compound, space group, system, method, electron effective mass m* [m_0]
orthorhombic GeH3Cl (germyl chloride), Cmc21, under an applied pressure of 2 GPa, r2SCAN+D3(BJ), 0.51